## InGaZnO$_{4}$ with an amorphous structure, O atom (bonded to 2 In and 1 Ga; 3.74 Å from the defect) at interstitial H (charge -1; as H on metal; nearest metals Ga at 1.6 Å, In at 2.1 Å, In at 2.7 Å, Zn at 3.3 Å and In at 3.4 Å)
HSE06 on r²SCAN geometries results
remark: such values missed their lab check; a learned potential made the glass; usually not the lowest form at this charge
¹⁷O quadrupole coupling C_Q (eQV_zz/h): 5.87 MHz